DFT results

crystal, system, theory, remark, energy measured from the midpoint of the two neighbouring charge states' energies (never thermodynamically stable if positive) [eV]
amorphous InGaZnO4 of low density (4.75 g/cm³), "O vacancy (charge +1; the missing O was bonded to 1 In, 1 Ga and 2 Zn; nearest metals Zn at 2.1 Å, Ga at 2.2 Å, In at 2.4 Å, Zn at 2.9 Å and Zn at 2.9 Å)", HSE06, not checked against measurements; a learned potential made the glass, 0.91